When V_O with added H near the a-HfO2/a-SiO2 interface (model 2) (1.0 Å from interface 1 on the amorphous HfO2 side) is calculated with r2SCAN (remark: one site in one model; not checked against measurements), the binding energy relative to interstitial H 5.0 Å into amorphous HfO2, bound positive, Fermi level at the amorphous HfO2 conduction band edge is -0.78 eV.